Computed values

TM run on Au5Sn (R32), Na substituting for Sn, 1 in 4 (remark: doubtful) finished: density of states within about 0.4 eV of the Fermi level = 0.325 states/eV per atom
GGA-PBEsol run on C14 Mg2Lu (P6_3/mmc), (10-10) surface plane, 10.2 Å thick film finished: density of states within about 0.2 eV of the Fermi level = 0.975 states/eV per atom
BEEF-vdW run on MgLa2Si2 (P4/mbm), Ba at the La position, 1 of 12 replaced (remark: doubtful: it includes the strain energy of another functional's geometry) finished: substitution energy = 1.27 eV
MS0 run on NbPtGe (P-6m2), neutral Nb-site vacancy, cell size N_atoms = 36 finished: density of states within about 0.4 eV of the Fermi level = 0.555 states/eV per atom
HSEsol run on CaRuCoSi2 (I-4m2), (100) surface plane, 8.0 Å thick film finished: calculated band gap = 0.00 eV
HSE06 run on Ni2PtF8 (C2/m), (110) surface plane, 10.8 Å thick film (remark: not the ground state) finished: calculated band gap = 4.18 eV
r2SCAN+SOC run on Pd4CuSn (C2/m) finished: density of states within about 0.2 eV of the Fermi level = 0.393 states/eV per atom
r²SCAN run on La3S4 (I-43d) (remark: doubtful: the average over energy may be far from the value at the Fermi level itself, and can even change the other way) finished: density of states within about 0.4 eV of the Fermi level = 0.682 states/eV per atom
r2SCAN-L run on W5Mo (P4/mmm) finished: density of states within about 0.2 eV of the Fermi level = 0.482 states/eV per atom
r²SCAN run on Ga2AlAsS3 (Cm) finished: volume = 22.5 Å³ per atom
HISS+SOC run on Mg2Zr2Zn, (001) film, slab thickness of about 10 Å, surface indexed in the ordered cell finished: work function = 2.77 eV
optPBE-vdW run on TiNbMo5 (Fmm2), (010) surface plane, 11.2 Å thick film finished: density of states within about 0.2 eV of the Fermi level = 0.950 states/eV per atom